Calculated properties

At the optB88-vdW//rev-vdW-DF2 level, the reaction SiH2F* → SiHF* + H* on Ru(0001) (remark: the same calculation in rev-vdW-DF2 missed its lab check) shows an activation energy from the adsorbed reactant of 0.01 eV.
According to optB88-vdW//rev-vdW-DF2, the reaction Mo((CH3)3CN)2(N(CH3)2)2* → Mo((CH3)3CN)(N(CH3)2)2* + (CH3)3CN* on Mo(110) precovered with 4.6 H per nm² (periodic surface cell of 1.75 square nanometres) (remark: the same calculation in rev-vdW-DF2 missed its lab check on clean surfaces' barriers) has an activation energy from the adsorbed reactant of 0.49 eV, an E_TS relative to the gas-phase reactant of -4.13 eV and a difference in gas-referenced transition-state energy between the covered and clean surfaces (covered − clean) of 0.11 eV.